La3SnSb2 (space group Immm), (010) surface, 9.7 Å film by r²SCAN => nearest-neighbor distance averaged over all atoms 3.224 Å, extent of the slab's atomic coordinates along the surface normal 6.661 Å, shortest nearest-neighbor distance 3.192 Å
γ-InSe (space group R3m), Ga at the Se position (site 2 of 2), on 1 of 14 sublattice sites by r2SCAN+D3(BJ) => computed largest spacing between adjacent energy levels near the Fermi level 0.743 eV, computed energy of the lowest unoccupied state relative to the highest occupied state 0.000 eV; vs experiment: undoped InSe (γ, R3m): band gap 1.26 eV (single crystal, 300 K, direct)